Within GGA-PBEsol, TaAl6 (I4/mmm) is found to have a density of states within about 0.2 eV of the Fermi level of 0.363 states/eV per atom. LaZnAsN (P6_3mc, #186) was studied in r²SCAN, where its density of states within about 0.4 eV of the Fermi level equals 0.789 states/eV per atom.